Calculated properties

compound; system; theory; remark; result
amorphous Si40O40N18C10H14 cell representing SiOCN with 11 at.% H; reaction Si-N + HF → Si-F + H-N of one molecule with one Si-N bond, attack at Si bearing 2 O and 2 N, one 1.72 Å bond chosen as representative, leaving N attached to 3 Si with its other bonds 118° and 118° from it; rev-vdW-DF2 on r²SCAN+rVV10 geometries; "barely checked against measurements; the glass is a bond-switching model; other bonds change too; probably about 0.2 eV too low, to judge by coupled cluster on molecules; the highest of 2 saddles; the attacked bond doesn't fully break"; "energy of the transition state with respect to the separated reactants (free molecule and glass) 1.20 eV; Ea (from the molecule's lowest state next to the bond) 1.38 eV"
Cu2O(100) with 5.6 bridging OH per nm² (a model of copper's native oxide); "reaction HfCl4 → HfCl3* + Cl* at a full inhibitor layer of acetylacetone (enol) (bound by Hacac + OH* → C5H7O2* + H2O; 2.8 per nm²), 1.43 nm² cell"; optB88-vdW//r²SCAN+rVV10; "not checked against measurements; from a constrained structure, not a true saddle; the top may be a constrained point on the way into the layer"; "ΔETS (vs. separated reactants) 0.08 eV; shift of the transition-state energy by the inhibitor, inhibited less uninhibited surface, each at its best site 1.06 eV"
a-Si4O5N2; reaction Si-O + NH3 → Si-NH2 + H-O of one molecule with one Si-O bond, single typical site: bond length 1.61 Å, Si under attack with 3 O and 1 N neighbors, departing O with 2 Si neighbors and a bond angle of 149°; r²SCAN+rVV10; "barely checked against measurements; a learned potential made the glass; probably about 0.2 eV too low, to judge by coupled cluster on molecules"; "energy of the transition state with respect to the separated reactants (free molecule and glass) 2.68 eV; Ea (from the molecule's lowest state next to the bond) 2.44 eV"
(111)-oriented germanium in which every top surface atom carries one F atom; etch step (*Ge)3GeF + HF(g) → (*Ge)2GeF2 + *GeH (HF breaking the Ge-Ge back bond), 1.25 nm² supercell; HSE06-D3(BJ)//r²SCAN+rVV10; "r2SCAN+rVV10 missed its lab check on barriers; a structure isn't fully relaxed"; transition state energy ETS referenced to the free reactants 1.79 eV
bare CoO(100); ligand transfer O* + SF4 → O-SF3* + F*, which hands F to a top Co atom (originally bonded to 5 O), 1.42 nm² cell; HSE06-D3(BJ)//r²SCAN+rVV10; "not checked against measurements; a higher saddle may lie on the way"; "apparent activation barrier relative to the separated reactants -0.43 eV; energy barrier for the back reaction 0.44 eV"
amorphous SiO2 with 4.1 OH/nm²; "reaction O-[C8H11O2Si]* + MoO2Cl2 → O-MoOCl2(O[C8H11O2Si])* at a full inhibitor layer of trimethoxy(phenyl)silane (bound by SiPh(OMe)3 + H* → SiC8H11O2* + CH4O; 2.1 per nm²), less one molecule per cell,, 1.45 nm² surface unit cell"; rev-vdW-DF2//r²SCAN+rVV10; "not checked against measurements; one patch of a glass that a learned potential made; the reference layer relaxed to a lower form; the slab has a lower form"; "ΔETS (vs. separated reactants) 1.00 eV; Ea from the adsorbed state 1.80 eV; energy change of reaction from isolated reactants to adsorbed products 0.03 eV"
amorphous Al2O3 with 7.2 OH/nm²; "reaction O-H* + AlMe2(OiPr) → O-AlMe2* + iPrOH (AlMe2(OiPr) = isopropoxodimethylaluminium) at a full inhibitor layer of aniline (bound by aniline + OH* → C6H6N* + H2O; 4.5 per nm²), less one molecule per cell,, 1.11 nm² surface unit cell"; optB88-vdW//r²SCAN+rVV10; "not checked against measurements; an unconfirmed saddle; one patch of a glass that a learned potential made; the slab has a lower form"; "ΔETS (vs. separated reactants) -0.25 eV; Ea from the adsorbed state 0.89 eV; shift of the transition-state energy by the inhibitor, inhibited less uninhibited surface, each at its best site 2.16 eV"
clean (110) surface of molybdenum; "reaction [C2H5S]* + Mo(CO)6 → [C2H5S]Mo(CO)5* + CO at a full inhibitor layer of ethanethiol (bound by EtSH → C2H5S* + ½ H2; 5.9 per nm²), less one molecule per cell,, 1.54 nm² surface unit cell"; r²SCAN+rVV10; "not checked against measurements; from a constrained structure, not a true saddle"; "ΔETS (vs. separated reactants) 0.68 eV; Ea from the adsorbed state 1.03 eV"
amorphous HfO2 with 6.7 OH/nm²; "reaction [I]* + HfCp(NMe2)3 → NMe2* + [I]Hf(C5H5)(NMe2)2 (HfCp(NMe2)3 = (cyclopentadienyl)tris(dimethylamido)hafnium) at a full inhibitor layer of iodoethane (bound by EtI → C2H5* + I*; 1.7 per nm²), 1.19 nm² surface unit cell"; HSE06-D3(BJ)//r²SCAN+rVV10; "not checked against measurements; from a constrained structure, not a true saddle; one patch of a glass that a learned potential made"; "ΔETS (vs. separated reactants) 0.09 eV; Ea from the adsorbed state 1.26 eV"
methylated silica glass (SiCOH) with three Si atoms for every two methyl groups (simulation cell Si27C18O45H54); reaction Si-O + HCl → Si-Cl + H-O of one molecule with one Si-O bond, for one 1.63 Å Si–O bond selected for low transition-state energy, attacked Si coordinated by 3 O and 1 C, leaving O by 2 Si, Si–O–Si angle 140°; r²SCAN+rVV10; "barely checked against measurements; the glass is a bond-switching model; probably about 0.2 eV too low, to judge by coupled cluster on molecules"; "energy of the transition state with respect to the separated reactants (free molecule and glass) 0.80 eV; Ea (from the molecule's lowest state next to the bond) 1.19 eV"
amorphous Si3N4 with 4.3 NH2 and 4.3 NH per nm²; "reaction N-H* + HfCl4 → N-HfCl3* + HCl at a full inhibitor layer of butanoic acid (bound by nPrCOOH + NH2* → C4H7O2* + NH3; 4.3 per nm²), less one molecule per cell,, 1.16 nm² cell"; HSE06-D3(BJ)//r²SCAN+rVV10; "not checked against measurements; its edge-sharing tetrahedra may be unusually reactive; one patch of a glass that a learned potential made; the slab has a lower form"; "ΔETS (vs. separated reactants) 0.11 eV; Ea from the adsorbed state 1.71 eV; shift of the transition-state energy by the inhibitor, inhibited less uninhibited surface, each at its best site 1.61 eV; energy change of reaction from isolated reactants to adsorbed products -0.52 eV; E(separated products) − E(separated reactants) -0.41 eV"
clean (0001) surface of ruthenium; "reaction Hf(NMe2)4 → C8H23HfN4* + H* (by C-H scission; Hf(NMe2)4 = tetrakis(dimethylamido)hafnium) at a full inhibitor layer of aniline (bound by aniline → C6H6N* + ½ H2; 1.9 per nm²), 1.57 nm² surface unit cell"; rev-vdW-DF2//r²SCAN+rVV10; not checked against measurements; "ΔETS (vs. separated reactants) -0.48 eV; Ea from the adsorbed state 0.41 eV; shift of the transition-state energy by the inhibitor, inhibited less uninhibited surface, each at its best site 2.36 eV; energy change of reaction from isolated reactants to adsorbed products -0.88 eV"
clean (110) surface of tungsten; "reaction Mo(NtBu)2(NMe2)2 → Mo(NtBu)(NMe2)2* + NtBu* (Mo(NtBu)2(NMe2)2 = bis(tert-butylimido)bis(dimethylamido)molybdenum) at a full inhibitor layer of butylphosphonic acid (bound by BuPO3H2 → PC4H10O3* + ½ H2; 5.4 per nm²), 1.48 nm² surface unit cell"; optB88-vdW//r²SCAN+rVV10; "not checked against measurements; a structure isn't fully relaxed; a surface atom is drawn up, over an unknown barrier; its electronic state is in doubt; the inhibitors move aside, over an unknown barrier; the top may be a constrained point on the way into the layer"; "ΔETS (vs. separated reactants) 10.09 eV; shift of the transition-state energy by the inhibitor, inhibited less uninhibited surface, each at its best site 14.58 eV"
amorphous silicon oxycarbide with 9% C and no H (modelled as Si42C10O64); reaction Si-O + HCl → Si-Cl + H-O of one molecule with one Si-O bond, at one 1.66 Å bond picked as typical, with the attacked Si bonded to 3 O and 1 C, and the leaving O to 2 Si at an angle of 129° to the bond; PBE0-D3(BJ) on r²SCAN+rVV10 geometries; "barely checked against measurements; the glass is a bond-switching model; probably about 0.2 eV too low, to judge by coupled cluster on molecules"; "energy of the transition state with respect to the separated reactants (free molecule and glass) 1.73 eV; Ea (from the molecule's lowest state next to the bond) 2.17 eV"
borophosphosilicate glass with three B and two P to 14 Si (modelled as Si28B6P4O75); reaction P=O + H2O → P(OH)-OH of one molecule with one P=O bond, at one 1.45 Å bond picked as typical, with the attacked P bonded to O at 1.45, O at 1.57, O at 1.57 and O at 1.58 Å, and the double bond's O to P at 1.45 Å, the 1st of 2 such; r²SCAN on r²SCAN+rVV10 geometries; "barely checked against measurements; the glass is a bond-switching model; probably about 0.2 eV too low, to judge by coupled cluster on molecules"; energy of the transition state with respect to the separated reactants (free molecule and glass) 1.09 eV
hydroxylated monoclinic ZrO2(-111), with 4.5 bridging OH per nm²; "reaction O-H* + HfCl4 → O-HfCl3* + HCl at a full inhibitor layer of butanethiol (bound by BuSH + OH* → C4H9S* + H2O; 3.0 per nm²), less one molecule per cell,, 1.33 nm² cell"; rev-vdW-DF2//r²SCAN+rVV10; "not checked against measurements; from a constrained structure, not a true saddle; the products lie above the transition state"; "ΔETS (vs. separated reactants) -1.60 eV; shift of the transition-state energy by the inhibitor, inhibited less uninhibited surface, each at its best site 0.36 eV"